Computed values

formula  symmetry  system  method  calculated band gap [eV]
HgZnS2  P3m1  +6.75% shear strain between [1-100] and [11-20]  HSE06@PBE  1.15
CaMgNH  I41md  -0.75% biaxial strain in the (100) plane  PBE+D3(BJ)  1.53